HSE06 predicts that Sr$_4$SbCl$_5$ (Immm) has a calculated bandgap energy of 2.01 eV.
rev-vdW-DF2 predicts that ThPI (R$\bar{3}$m) has a calculated bandgap energy of 1.19 eV.